## CaYCuTe3 (space group P21/m, no. 11), (0 1 0) surface, slab thickness = 4.2 Å
GGA-PBEsol results
E_vac − E_VBM: 5.10 eV

## Hf4RhPd (space group Cmmm, no. 65), (0 1 0) surface, slab thickness = 10.5 Å
r²SCAN+SOC results
density of electronic states g(E) within roughly 0.2 eV on either side of the Fermi level: 1.162 states/eV per atom